Task: estimate the HSE06 result for Si on Hf's site in HfO2 (Pca21) (charge -1, spin 1/2, about C1 symmetry, nucleus: O with 1 Si at 1.68 Å and 2 Hf at 2.17 to 2.22 Å, 1.68 Å from the atom with the most spin) (remark: the electron may be partly the host's own; the sign means little, as η is near 1).
Answer: quadrupole coupling eQVzz/h of ¹⁷O 3.26 MHz and field-gradient asymmetry η 0.99

Task: estimate the r²SCAN result for Cl substituting for Si at the coincidence interface of tetragonal MoSi2(110) with β-Si3N4(0001) (solute replacing Si, d = 0.6 Å from the interface plane, solute density 1/0.53 nm⁻², coincidence cell 3:1, twist 29.9°, ε(Si3N4) = 3.1%, 2.8%) (remark: not checked against measurements; an idealized interface, with no sites tried inside the Si3N4).
Answer: segregation energy from a substitutional site in bulk MoSi2 (negative if bound) -3.39 eV

Q: What does HSE06 on r2SCAN geometries give for an In atom (bonded to 6 O; 2.61 Å from the defect) at interstitial H (charge +1; as a hydroxyl; nearest metals Zn at 2.3 Å, Ga at 2.4 Å, Zn at 2.4 Å, In at 2.6 Å and Zn at 2.7 Å) in a-InGaZnO4 model prepared by cooling at 3 K/ps (remark: such values missed their lab check, which had only other elements; a learned potential made the glass)?
A: The quadrupole coupling C_Q of ¹¹⁵In is -92 MHz.

Task: estimate the r2SCAN+rVV10 result for the reaction [C2H3O2]* + MoO2Cl2 → Cl* + [C2H3O2]MoO2Cl* at a full inhibitor layer of acetic acid (bound by AcOH → C2H3O2* + ½ H2; 7.4 per nm²) on clean (110) surface of tungsten (simulation cell cross-section 1.48 nm²) (remark: an unconfirmed saddle).
Answer: Bader charge of the reacting W atom at the transition state 0.39 e, Bader charge of the reacting O atom at the transition state -1.20 e, Bader charge of the reacting Mo atom at the transition state 2.48 e and Bader charge of the reacting Cl atom at the transition state -0.65 e

Q: What does LDA give for layered hexagonal phase of AlN containing strontium at 4.17% and tin at 4.17% of the cation sites, constrained to stay flat (fully relaxed, single Al44Sr2Sn2N48 SQS) (remark: the same calculation in HSE06 missed its lab check)?
A: The theoretical band gap (counting any defect levels) is 2.5 eV.

Task: estimate the HSE06 (relaxed in HSE06) result for H interstitial in 1:2:1 (In:Ga:Zn) amorphous In-Ga-Zn oxide (averaged across sites) (remark: a learned potential made the glass; not checked against measurements; in r2SCAN it would probably ionise first at some sites).
Answer: lowest single-hop barrier (charge -1, H moves among the metals) 0.87 eV

Task: estimate the r2SCAN-D4//ωB97X-D3(BJ) result for the electron-attachment-induced cleavage of vapor-phase AlOCl into neutral AlO and the atomic chlorine anion (remark: not checked against measurements).
Answer: thermochemical threshold energy at 0 K 0.76 eV

Q: What does PBEsol + Landauer transport give for the fcc Cu(111) / MnP-type PdSi(010) junction (listed from the bottom up, matched at 24:4 surface cells, strained by up to 1.4%, each crystal's close-packed rows turned from the last one's by 5°) (remark: the same calculation in r2SCAN missed its lab check on sharp joins of pure metals; an idealized interface)?
A: The specific resistance is 0.989 fΩ m², the mean electron reflection probability (incident from the lower Cu) is 63.4 %, the mean electron reflection probability (incident from the upper PdSi) is 17.1 % and the Landauer conductance per area is 0.4068 ×10¹⁵ S/m².

Task: estimate the harmonic transition-state theory on optB88-vdW//rev-vdW-DF2 result for COH(a) → CO(a) + H(a) on the Rh(211) facet (remark: the same calculation in rev-vdW-DF2 missed its lab check on barriers).
Answer: log10 of the forward rate constant in s⁻¹ (200 °C) 10.8, log10 of the forward rate constant in s⁻¹ (300 °C) 11.1, log10 of the forward rate constant in s⁻¹ (400 °C) 11.3 and log10 of the backward rate constant in s⁻¹ (300 °C, per site at unit coverages) 1.6

Task: estimate the r2SCAN+rVV10//rev-vdW-DF2 result for the surface reaction CH3CH(CH3)OH(ads) → CH3CH(CH2)OH(ads) + H(ads) on Ru(0001) precovered with 1.9 ethylcyclopentadienyl groups per nm² (cell cross-section 1.59 nm^2) (remark: the same calculation in rev-vdW-DF2 missed its lab check on clean surfaces' barriers).
Answer: activation barrier from the adsorbed reactant 0.81 eV

Task: estimate the PBEsol on rescaled r2SCAN geometries result for O in an interstitial position (O_i) in cubic Mo (No. 229) (O2 partial pressure of 1 bar, provided no compound precipitates) (remark: the same calculation in r2SCAN missed its lab check on heats of solution).
Answer: log10 of the solubility in O atoms per host atom (800 °C) -2.0

Q: What does B2GP-PLYP-D3(BJ)//ωB97X-D3(BJ) give for the gas-phase dissociative electron attachment e⁻ + AlCl2(NHtBu) → AlCl(NHtBu)⁻ + Cl (remark: not checked against measurements)?
A: The thermochemical threshold energy at 0 K is 3.40 eV.

Task: estimate the ωB97M-V/C-PCM//B3LYP-D4 result for the aqueous cleavage of the Si-N bond of Si(OSiH3)2(NH2)-NHSiH3 (a cluster model of silicon oxynitride) by HF with H3O⁺ (3 further explicit waters, etchant at 1 mol/L, its parts already together, an alternative to the lowest path found, associative path) (remark: this method missed its lab check; ωB97M-V's Si-N barriers are far below those from measured etch rates).
Answer: Gibbs energy barrier at 25 °C (largest rise from the reactants or any minimum reached first) 56.0 kJ/mol

Q: What does optB88-vdW//r2SCAN+rVV10 give for the reaction PhSH → SPh* + H* (by S-H scission, opening one of the surface's Si-O bonds; PhSH = benzenethiol) on a-SiO2 (4.1 OH/nm²) (simulation cell cross-section 1.45 nm²) (remark: r2SCAN+rVV10 missed its lab check on barriers; one patch of a glass that a learned potential made; the slab has a lower form)?
A: The activation barrier (from the adsorbed state) is 1.64 eV and the transition-state energy (relative to the separated reactants) is 0.47 eV.

Task: estimate the LAK on r2SCAN geometries result for a Zn atom (bonded to 4 O and 1 H; to 4 O without the defect; 2.19 Å from the defect) at an O vacancy holding two H (charge +2; as one H on metal and a hydroxyl; the missing O was bonded to 2 In, 1 Ga and 1 Zn; nearest metals Ga at 1.9 Å, Zn at 2.4 Å, In at 2.7 Å, In at 3.0 Å and In at 3.7 Å) in amorphous mixed oxide of indium, gallium and zinc in the atomic proportions 3:2:1 (remark: such values missed their lab check; a learned potential made the glass).
Answer: quadrupole coupling C_Q of ⁶⁷Zn 32.8 MHz

Q: What does RPBE ΔSCF on r2SCAN+rVV10 geometries give for a Si atom (bonded to 3 Cl and Si; one of 2 alike) of intact adsorbed Si2Cl6 on clean RuAl(110) surface (surface concentration Γ = 1.00 nm⁻²) (remark: not checked against measurements; at best metastable, as a reacted form is lower)?
A: The core-level Si 2p3/2 binding-energy shift (relative to Si bonded to 3 Cl and Si in gaseous Si2Cl6, after adding the adsorbate-free surface's work function) is -1.86 eV.

Task: estimate the r2SCAN + SOC result for orthorhombic HfP2 (No. 62) (relaxed using the r2SCAN functional, b the shortest axis and c the longest).
Answer: mean Fermi velocity 5.23 ×10⁵ m/s

Q: What does PBE0-D3(BJ) give for the gas-phase reaction Al(CH3)2Cp → Al(CH2)Cp + CH4 (remark: the same calculation in ωB97M-V missed its lab check on main-group barriers)?
A: The activation enthalpy at 298 K (one step) is 294.7 kJ/mol and the activation entropy at 298 K and 1 bar (one step) is -15 J/(mol K).

Q: What does ωB97M-V/SMD//B3LYP-D4 give for the transition state in the aqueous cleavage of the Ti-N bond of Ti(NH2)3-NHTi(NH2)3 (a cluster model of a nitrogen-rich nitride of Ti) by HCl (3 further explicit waters, etchant at 1 mol/L, its parts already together, direct path with no adduct; at this point: Ti-Cl forms and Ti-N breaks)?
A: The Ti-N Wiberg bond order (bond to the leaving group) is 0.04, the intrinsic atomic orbital charge on the central Ti is 1.38 e and the intrinsic atomic orbital charge on the leaving N is -0.92 e.

Q: What does r2SCAN on HSE06 geometries give for a C–vacancy defect pair (C_O–V_O) in monoclinic ZrO2 (No. 14) (charge +1, spin 1/2, on the O site with 4 Zr at a mean 2.21 Å and the O site with 3 Zr at a mean 2.09 Å, about C1 symmetry, nucleus: Zr with 6 O at 2.06 to 2.32 Å and 1 C at 2.39 Å, 2.39 Å from the atom with the most spin) (remark: this charge is never the stable one)?
A: The net spin on the atom (in its Voronoi cell) is 0.027 electrons.

Q: What does RPBE//rev-vdW-DF2 give for CoCp2 adsorbed on Co/Si-terminated CoSi(100) precovered with 20.5 Co per nm² (cell cross-section 1.56 nm^2) (remark: the same calculation in rev-vdW-DF2 missed its lab check on clean surfaces; may include the slab's own magnetism; it may split as it lands)?
A: The adsorption energy (negative if bound) is -0.28 eV and the change in adsorption energy from the clean surface (positive if weaker) is 0.02 eV.

Task: estimate the r2SCAN+rVV10 result for polar Pca2₁ ZrO2 containing La on 12.5% of cation sites together with compensating O-site vacancies on 3.12% of O sites (fully relaxed, one Zr28La4O62 special quasirandom structure (SQS), single-domain, x_1 along the long axis and x_3 along P, with P referenced to fluorite) (remark: not checked against measurements; the polar phase is strongly distorted).
Answer: piezoelectric constant e31 -0.19 C/m², piezoelectric constant e32 -0.71 C/m², piezoelectric constant e15 0.14 C/m² and piezoelectric constant e24 0.71 C/m²

Task: estimate the transition-state theory on rev-vdW-DF2//r2SCAN+rVV10 result for the reaction AsH3(g) + Cl* → AsH2* + HCl(g) (exchange with a surface group; the two bonds swap partners) at a surface Ge atom next to Si on Cl/Si(001)-(2×1) surface (slab area 2.36 nm² per cell) (remark: not checked against measurements).
Answer: log10 of the rate of crossing the barrier in s⁻¹ (from the gas at 1 Torr, per free site, 400 °C) -2.5, log10 of the rate of crossing the barrier in s⁻¹ (from the gas at 1 Torr, per free site, 600 °C) -1.3, log10 of the rate of crossing the barrier in s⁻¹ (from the gas at 1 Torr, per free site, 800 °C) -0.4 and log10 of the rate of crossing the barrier in s⁻¹ (from the gas at 1 Torr, per free site, 1000 °C) 0.2

Task: estimate the r²SCAN result for the (332)[1-10] STGB in β-Sn (remark: not checked against measurements; r2SCAN puts another bulk phase lower).
Answer: work of separation to the crystal's plain, relaxed faces 0.92 J/m²